formula; space group; system; functional; remark; result
Sc3ZnAl2; P4/mmm; +3% biaxial strain in the (110) plane; r2SCAN meta-GGA; -; "lattice parameter a 3.344 Å; c-axis lattice parameter 10.69 Å; mass density 3.536 g/cm^3; mean nearest-neighbor separation 2.906 Å; min. Zn–1NN distance 2.867 Å; largest Zn–ligand distance in the first coordination shell 2.947 Å"
Mg4Sr4SiGe3; Pm; -; PET-OMAD-S (machine-learned potential); -; volume 25.0 A^3/atom
Zn2Cd2S3Se; Pm; -; AM05; -; volume 22.9 A^3/atom
GaFe2Ti3; P4/mmm; -; MS-B86bl; -; volume 13.8 A^3/atom
Ga5N2PAs2; Cm; -; DFT (PBEsol); without LO-TO splitting; highest optical phonon frequency at Γ 556 cm-1
Al3InP2As2; Amm2; ε_[100] = +1.2%, uniaxial; GFN1-xTB (tight binding); -; "energy difference ΔE with respect to the unstrained lattice 0.755 meV per atom; uniaxial normal stress (compression negative) 0.891 GPa"
Ti4B2PSe; P-6m2; -; r2SCAN meta-GGA; -; room-temperature resistivity 37.6 uOhm cm
InAg; Amm2; -; HSE06 hybrid DFT; doubtful; electronic density of states near the Fermi level (within about 0.2 eV) 0.264 states/eV per atom
Pt5PdAg2; Amm2; -; HSE06 hybrid DFT; -; calculated band-gap energy 0.00 eV
AuK3Rb2O2Te; Pmm2; -; r2SCAN meta-GGA; -; "lowest optical phonon frequency at Γ (imaginary shown as negative) 50.17 cm-1; direction-averaged optical dielectric constant 3.176; long-wavelength index of refraction (isotropic average) 1.782"
ZrAuCuAl; F-43m; -; HISS; -; "electronic density of states near the Fermi level (within about 0.2 eV) 0.287 states/eV per atom; ⟨v_F⟩ 7.896 10⁵ m/s"
Cd3Zn2SSe4; Imm2; -; PET-MAD-S 1.6 (machine-learned potential); without LO-TO splitting; highest optical phonon frequency at Γ 286 cm-1
PtCuPd4Fe2; Cmmm; -; DFT (PBEsol); -; volume 13.7 A^3/atom
Lu2AlSi2; Immm; -; HSE06 hybrid DFT; -; electronic density of states near the Fermi level (within about 0.2 eV) 0.348 states/eV per atom
Cs5K3S2Se2; Cm; -; r2SCAN meta-GGA; doubtful; harmonic average of the effective mass of holes over crystal directions 2.806 m0
MoTi2GeSi5; C2; -; r2SCAN meta-GGA; -; formation energy from the elements -0.46 eV atom⁻¹